Calculated properties

Pb2HfTiO6 [Pmm2]
functional: DFT (PBEsol)
remark: doubtful
effective mass of electrons: 1.04 mₑ